Calculated properties

According to r2SCAN meta-GGA, Ti$_{2}$RhPtCu$_{2}$Al$_{2}$ (P$\bar{4}$m2) has a volume per atom of 14.0 A^3/atom.